Simulation summary

Within rev-vdW-DF2, PdSnS4 (P2/m) is found to have a V/N of 20.2 Å³ per atom.

Within rev-vdW-DF2, AgSb2Te4 (R-3m) is found to have a formation energy from the elements of -0.09 eV atom⁻¹.

Within PBEsol, TiV2CrN4 (Imma) (ordered, space group Imma, 46% unlike pairs) is found to have a formation energy from the elements of -1.22 eV atom⁻¹.

Mg3ZnS3Te (Pm) was studied in r2SCAN, where its formation energy from the elements equals -1.34 eV atom⁻¹.

Zr3Fe2Cu (Cmmm) was studied in BEEF-vdW, where its DOS near E_F (about ±0.2 eV) equals 0.693 states/eV per atom.

W4Ta3ReSn4 (Amm2) was studied in r²SCAN+rVV10, where its formation energy from the elements equals 0.06 eV atom⁻¹.

Within SCAN+rVV10, Al4BP5 (I-4m2) (on the lattice of Ga4BP5) is found to have a computed E_g^dir of 1.264 eV.

Within r2SCAN, Cs2RbIrO6 (Fm-3m) is found to have a frequency of the lowest Γ-point optical mode (negative values denote imaginary frequencies) of 50.85 cm^-1.

Within r²SCAN+D3(BJ), 6R-TaS2 (-1.6% [1-100] uniaxial strain) is found to have a DOS near E_F (about ±0.2 eV) of 0.548 states/eV per atom, an E_strained − E_unstrained of 2.983 meV per atom and a uniaxial stress (tension positive) of -3.072 GPa.

MoNiAg2Al6 (Amm2) (under 6 GPa) was studied in LDA, where its DOS near E_F (about ±0.2 eV) equals 0.324 states/eV per atom.

Within r²SCANh, CuNCO (Cm) (+1.2% [010] uniaxial strain) is found to have a computed electronic band gap of 3.41 eV.

Within GFN1-xTB (tight binding), WTiMoS6 (P3m1) (remark: doubtful: it relaxed to a cell whose proportions differ from the given one's by over 8%) is found to have a V/N of 17.1 Å³ per atom.

Within WC, Al3Te2Se2 (C2/m) ((100) biaxial strain, ε = +0.75%) is found to have a computed electronic band gap of 0.00 eV.

Within EAM (force field), C15 ZrCo2 (Fd-3m) ((001) biaxial strain, ε = +0.5%) is found to have a frequency of the lowest Γ-point optical mode (negative values denote imaginary frequencies) of 101.5 cm^-1.

Within r2SCAN, Cr6AgSe8 (R-3) is found to have a cell parameter a of 9.343 Å, a c-axis length of 10.91 Å, a mass density of 6.351 g/cm³ and a mean distance to the closest neighbouring atom of 2.404 Å.

Within PBEsol, CuBiO2 (P21/m) (ε_biax = -2.25% in the (001) plane, all other strains zero) (remark: doubtful) is found to have a one-third of the trace of the high-frequency dielectric tensor of 7.810 and an orientationally averaged refractive index in the long-wavelength limit of 2.795.